Relaxed structures from a DFT study of the reaction H2* → 2 H* on Al/Co-terminated CoAl(110) precovered with 7.7 CH3 per nm²

They can include metastable forms and reference structures, such as a clean host or a free molecule. Learned potentials proposed many of the starting structures, and made any amorphous part.

A slab (Al32C7Co32H21), relaxed in rev-vdW-DF2 with the first 32 atoms held:
92
Lattice="9.8332 0 0 -3.2777 9.2708 0 0 0 22.5" pbc="T T F"
Al 0 0 6
Co 2.458 0 6
Al 4.917 0 6
Co 7.375 0 6
Co -0.819 2.318 6
Al 1.639 2.318 6
Co 4.097 2.318 6
Al 6.555 2.318 6
Al -1.639 4.635 6
Co 0.819 4.635 6
Al 3.278 4.635 6
Co 5.736 4.635 6
Co -2.458 6.953 6
Al 0 6.953 6
Co 2.458 6.953 6
Al 4.917 6.953 6
Co 0.819 1.159 8.007
Al 3.278 1.159 8.007
Co 5.736 1.159 8.007
Al 8.194 1.159 8.007
Al 0 3.477 8.007
Co 2.458 3.477 8.007
Al 4.917 3.477 8.007
Co 7.375 3.477 8.007
Co -0.819 5.794 8.007
Al 1.639 5.794 8.007
Co 4.097 5.794 8.007
Al 6.555 5.794 8.007
Al -1.639 8.112 8.007
Co 0.819 8.112 8.007
Al 3.278 8.112 8.007
Co 5.736 8.112 8.007
Co 7.352 0.011 9.995
Al 9.826 0.013 10.032
Co -0.815 2.307 10.003
Al 1.649 2.325 10.029
Co 4.093 2.311 10.007
Al -1.63 4.639 10.037
Co 0.819 4.645 9.983
Al 3.301 4.633 10.025
Co 5.765 4.625 9.991
Co 2.475 6.938 9.995
Al -0.003 6.954 9.989
Al 4.924 6.962 10.028
Co 7.352 6.967 10.003
Co -0.821 9.267 9.99
Al 1.626 9.257 10.046
Al 6.559 2.311 10.07
Co 0.865 1.204 12.007
Al 0.026 3.498 12.007
Co 2.51 3.511 11.995
Al 4.965 3.466 12.021
Al 1.713 5.733 12.027
Co -0.751 5.845 11.966
Co 4.178 5.82 12.003
Co 0.779 7.989 11.987
Al -1.667 8.136 12.018
Al 3.259 8.111 12.03
Co 5.737 8.162 12.007
Al 3.253 1.129 12.07
Co 5.662 1.105 12.09
Al 8.172 1.143 12.073
Co 7.45 3.5 12.086
Al 6.567 5.78 12.065
C -0.416 7.223 13.615
H -0.529 6.115 13.839
C 1.608 1.082 13.926
C 1.939 4.265 13.864
C 4.905 5.581 13.912
C 5.297 8.767 13.924
C 5.537 0.956 14.119
C 7.561 3.622 14.119
H 0.555 7.507 14.078
H 2.049 5.309 14.232
H -1.19 7.711 14.236
H 8.686 0.53 14.309
H 2.655 1.21 14.278
H 0.977 3.924 14.289
H 4.779 4.574 14.344
H 5.887 5.928 14.293
H 1.262 0.158 14.41
H 1.065 1.914 14.396
H 2.746 3.716 14.377
H 4.172 6.247 14.395
H 6.119 8.207 14.399
H 4.353 8.396 14.356
H 4.855 1.721 14.53
H 8.289 2.895 14.522
H 7.859 4.606 14.512
H 1.91 9.256 14.504
H 6.523 1.155 14.56
H 6.589 3.365 14.563
